Computed values

We ran r²SCAN+D3(BJ) on a lead-for-bismuth substitution (Pb(Bi)) (site 2 of 2) in Bi2BrClO2 (space group P4mm, no. 99) (1 in 8) and found that its substitutional energy is 1.2 eV.
We ran DFT (r2SCAN) on neutral sodium on the bromine site (Na(Br)) in BrI3Na4 (space group Pm-3m, no. 221) (32-atom cell, from the pure elements) and found that its formation enthalpy is 5.0 eV.
When Cd4Cs2KRbSb4 (space group C2/m, no. 12) is calculated with PET-MAD-S 1.6 (machine-learned potential), the volume per atom is 38 Å3/atom.
When Ca4Mg3 (space group R-3) is calculated with HISS, the density of states within about 0.4 eV of the Fermi energy is 0.688 states/eV per atom.